{"compound": "gallium nitride (GaN)", "system": "P(N)-Fe(Ga) pair, charge +1, spin 2, about C3v symmetry, nucleus: Ga with 4 N at 1.96 Å, 5.58 Å from the atom with the most spin", "method": "DFT-HSE06", "remark": "may be spin-contaminated; the isotropic part lacks core polarization", "principal ⁶⁹Ga hyperfine value (smallest in size) [MHz]": -1.51, "principal ⁶⁹Ga hyperfine value (middle in size) [MHz]": -1.73, "principal ⁶⁹Ga hyperfine value (largest in size) [MHz]": -1.73}